Calculated properties

Crystal, Symmetry, System, Functional, Remark, Ionization energy [eV]
monoclinic NbSbO₅(010) slab, "Cc, No. 9", -, r2SCAN+rVV10, -, 7.42
cubic WScBaRbO₆(100) slab, "F4̄3m, No. 216", -, r2SCAN, -, 4.22
orthorhombic MgBi₂S₄(100) slab, "Pnma, No. 62", -, r2SCAN, -, 5.49
monoclinic PbBaS₂(010) slab, "P2₁/c, No. 14", -, r2SCAN, -, 4.29
CaZrTeO6, P312, (0001) surface, r2SCAN, -, 6.04
scheelite-type dysprosium orthovanadate(001) slab, -, -, r2SCAN, 4f levels left out, 7.57
tetragonal Sc₂Ba₃Te₂O₁₂(100) slab, "P4₂/mcm, No. 132", -, r2SCAN, -, 5.55
cubic terbium digermanate(211) slab, "Fd3̄m, No. 227", -, r2SCAN, 4f levels left out, 6.01
monoclinic TiBaN₂(100) slab, "P2₁/c, No. 14", -, r2SCAN, -, 2.07
ZnBeO2, Pmc21, (110) surface, r2SCAN, -, 6.21
CuV2O6, P21/c, (201) surface, r2SCAN, -, 8.41
tetragonal InCsO₂(101) slab, "I4̄2d, No. 122", -, r2SCAN, -, 3.48
tetragonal Sn₄Be₅Cu₄Li₆SiS₂₀(100) slab, "I4̄, No. 82", -, r2SCAN, -, 5.57
monoclinic Zn₁₆CdCa₇Sb₁₆(001) slab, "C2/m, No. 12", -, r2SCAN, -, 4.49
AcNbO4, Pnma, (001) surface, r2SCAN+rVV10, -, 6.77
tetragonal Zn₂Cd₃HgTe₂Se₄(001) slab, "P4̄m2, No. 115", -, r2SCAN+rVV10, -, 5.58
orthorhombic rubidium silicate(010) slab, "Cmce, No. 64", -, r2SCAN, -, 3.47
scheelite-type yttrium vanadate(001) slab, -, -, r2SCAN+U, -, 7.56
orthorhombic BiLa₂O₂(312) slab, "Cmce, No. 64", -, r2SCAN, -, 3.07
orthorhombic AlMgLuO₄(100) slab, "Pnma, No. 62", -, r2SCAN, -, 6.93
monoclinic WCrO₄(110) slab, "P2₁/c, No. 14", -, r2SCAN+U, -, 5.26
monoclinic Bi₂Sr₆Te₃(101̄) slab, "C2/m, No. 12", -, r2SCAN+rVV10, -, 3.78
hexagonal rubidium tantalate(101̄0) slab, "P6₃/mmc, No. 194", -, r2SCAN, -, 4.72
tetragonal potassium antimony hexafluoride(102) slab, "P4₂/mcm, No. 132", -, r2SCAN, -, 10.02